* amorphous SiO2 film surface with an areal OH density of 4.1/nm², reaction MoOF4 → MoOF3* + F* at a full inhibitor layer of acetic acid (bound by AcOH + OH* → C2H3O2* + H2O; 3.4 per nm²), A = 1.45 nm² per cell: optB88-vdW//r2SCAN+rVV10 (remark: not checked against measurements; one patch of a glass that a learned potential made; the slab has a lower form) transition-state energy (relative to the separated reactants) 0.53 eV, activation barrier (from the adsorbed state) 1.61 eV, shift of the transition-state energy by the inhibitor (inhibited less uninhibited surface, each at its best site) 0.76 eV, reaction energy (from the separated reactants to the adsorbed products) 0.39 eV